Calculated properties

crystal  space group  functional  remark  mixing energy relative to Pt and Pd in the Fm-3m structure [meV atom⁻¹]
L10 PdPt  No. 123  GGA-PBE  doubtful: it includes the strain energy of another functional's geometry  -20.25